First-principles data

compound, system, functional, remark, result
the gas-phase reaction SiMe2(NMe2)2 + NH3 → SiMe(NH2)(NMe2)2 + CH4, -, ωB97M(2)//PBE0-D3(BJ), not checked against measurements; the barrier from the reactants' complex may be much higher, one-step barrier height in enthalpy at 298 K with respect to the free reactants 221.2 kJ mol⁻¹
α-BeO, "point defect In_Be, defects of charge +1 at 1×10²⁰ cm⁻³, no scattering by free electrons or holes, mean over crystal directions", r2SCAN + T-matrix and Boltzmann transport, this method missed its lab check on dopants that give free carriers; the defect's scattering is probably a little low, "κ_L (300 K, defect IFC perturbation only) 182 W/mK"
amorphous oxide with a metal composition of In:Ga:Zn = 5:1:3, "O atom (bonded to 2 In and 2 Zn at 1.98 to 2.17 Å) (the lower in coupling of 2 such), pristine, quenched model 1", LAK on r2SCAN geometries, such values missed their lab check; a learned potential made the glass, ¹⁷O quadrupolar coupling constant C_Q -2.53 MHz
Mo(110) surface with a 1/2 ML (2×1) oxygen overlayer in threefold sites, "Si atom (in C3H9Si; bonded to 3 C, and to O of the surface) of reacted SiMe3(OEt) (split into C3H9Si (on O) and C2H5O (on Mo)), surface coverage 0.89 nm⁻²", RPBE ΔSCF on r2SCAN+rVV10 geometries, not checked against measurements; other products may be lower, "core-level Si 2p3/2 binding-energy shift (relative to Si bonded to O and 3 C in gaseous SiMe3(OEt), after adding the adsorbate-free surface's work function) -0.13 eV"
the gas-phase dissociation SiF2(NMe2) → SiF(NMe2) + F, -, B2GP-PLYP-D3(BJ)//ωB97X-D3(BJ), not checked against measurements, bond dissociation energy at 0 K 4.48 eV
gas-phase abstraction reaction of SiH2Cl2 with CF3 to give SiHCl2 and CHF3, -, ωB97X-D3(BJ), -, "activation entropy at 298 K and 1 bar relative to the separated reactants on the doublet surface -129.7 J/(mol K); ΔZPE‡ (doublet, relative to separated reactants) -7.5 kJ mol⁻¹"
a-Al2O3 slab with 7.2 surface OH per nm², "reaction O-H* + Ru(tmm)(CO)3 → O-Ru(CO)3(tmm·H)* (Ru(tmm)(CO)3 = tricarbonyl(trimethylenemethane)ruthenium) at a full inhibitor layer of acetic acid (bound by AcOH + OH* → C2H3O2* + H2O; 5.4 per nm²), in-plane cell area 1.11 nm²", r2SCAN+rVV10, "not checked against measurements; a surface atom is drawn up, over an unknown barrier; from a constrained structure, not a true saddle; one patch of a glass that a learned potential made; the reference layer relaxed to a lower form; the slab has a lower form", "apparent activation energy relative to the separated reactants 3.43 eV; ΔE‡ (from the adsorbed state) 3.99 eV; ΔE‡ shift of the TS level by the inhibitor (inhibited − uninhibited, best site on each) 2.96 eV"
the reaction Mo(OH)Cl* → MoCl* + OH* on Mo/N-terminated β-Mo2N(001), -, rev-vdW-DF2, this method puts whole depositions too far uphill, ΔE_rxn (species adsorbed separately) 0.74 eV